Crystal & Space group & System & Theory & Result \\
\hline
BN & #42 & +1.2% biaxial strain parallel to (010) & rev-vdW-DF2 & energy difference ΔE with respect to the unstrained lattice 8.193 meV per atom; average of the two in-plane principal stresses (tension taken as positive) 12.20 GPa \\
GaAlAsSb & R3m & -1% uniaxial strain along [0001] & DFT (PBEsol) & energy difference ΔE with respect to the unstrained lattice 0.910 meV per atom; σ (uniaxial, tension positive) -1.089 GPa \\